First-principles data

Formula; Space group; System; Method; Density of states N(E) averaged over approximately E_F ± 0.2 eV [states/eV per atom]
La2Rh2Pd (101) surface; P4/mbm, tetragonal; thickness t = 3.4 Å; r2SCAN+SOC; 0.482